According to r2SCAN+U+rVV10, Al4V2O9 in P-3c1 has a ΔH_f of -3.07 eV atom⁻¹.

At the r2SCAN+U level, CrGaF6 in R-3 shows a G-modulus of 48 GPa and an E of 105 GPa.

At the r2SCAN+rVV10 level, InRbTe2 in I4/mcm shows a magnetic moment of 0.00 μ_B/atom.

According to r2SCAN, MgSc2O in R-3m has a ΔH_f of -1.58 eV atom⁻¹.

According to r2SCAN, SnGaNi (212) in Pnma (spin polarisation off) has a surface energy per unit area of 0.82 J m⁻².

At the r2SCAN level, CaK2Br4 (010) in Pbam shows a surface energy per unit area of 0.23 J m⁻².

At the r2SCAN+U+rVV10 level, Ca2Cu2O5 in Pna21 shows a magnetic moment of 0.00 μ_B/atom.

According to r2SCAN, Ni2La2Ge (112) in Immm (spin polarisation off) has a vacuum work function of 2.96 eV.